Calculated properties

## one Nb atom on free-standing pristine monolayer 1H-NbS2
rev-vdW-DF2 results
remark: not checked against measurements
barrier to cross the sheet from its landing position: 2.62 eV

## one Y atom on a freestanding ML h-BN membrane with a single B-site vacancy (V_B)
r2SCAN+rVV10 results
remark: not checked against measurements; leaving the opening costs more
barrier to cross the sheet from its landing position: 3.36 eV